clean (111) facet of Pt, reaction Ru(cymene)(chd) → C16H21Ru* + H* (by C-H scission; Ru(cymene)(chd) = (1,3-cyclohexadiene)(p-cymene)ruthenium), supercell area of 1.07 nm²; r²SCAN+rVV10 (remark: this method missed its lab check on barriers; a higher saddle may lie on the way; crowded by its periodic images; its electronic state is in doubt; the adsorbed molecule has a nearly broken bond); activation barrier (from the adsorbed state) 0.99 eV
clean (0001) facet of Ru, reaction Ta(NtBu)(NMe2)3 → C10H26N4Ta* + H* (by C-H scission; Ta(NtBu)(NMe2)3 = (tert-butylimido)tris(dimethylamido)tantalum) at a full inhibitor layer of (dimethylamino)trimethylsilane (bound by SiMe3(NMe2) → SiC5H14N* + ½ H2; 1.9 per nm²), supercell area of 1.57 nm²; rev-vdW-DF2//r²SCAN+rVV10 (remark: not checked against measurements; an unconfirmed saddle; the inhibitors move aside, over an unknown barrier); activation barrier (from the adsorbed state) 1.58 eV
clean TiN(100) surface, reaction C2H5* + H2 → C2H6 + H* at a full inhibitor layer of iodoethane (bound by EtI → C2H5* + I*; 1.7 per nm²), supercell area of 1.78 nm²; rev-vdW-DF2//r²SCAN+rVV10 (remark: r2SCAN+rVV10 missed its lab check on layers' densities and losses); activation barrier (from the adsorbed state) 0.66 eV; transition-state energy (relative to the separated reactants) 0.43 eV; reaction energy (from the separated reactants to the adsorbed products) -0.51 eV; reaction energy (from the separated reactants to the separated products) -0.06 eV; desorption energy of the gaseous product 0.45 eV
amorphous MoO3 with 4.1 OH per nm² (a model of molybdenum's native oxide), carrying the product of Ru(cymene)(chd) → Ru(cymene)* + chd, reaction Ru(cymene)* + H2 → RuH(cymene)* + H* (with that H on an atom that held the fragment), supercell area of 1.46 nm²; rev-vdW-DF2//r²SCAN+rVV10 (remark: not checked against measurements; a lower path may exist; from a constrained structure, not a true saddle; includes a rearrangement of the surface; one patch of a glass that a learned potential made; the precursor's own reaction is doubtful); activation barrier (from the adsorbed state) 0.28 eV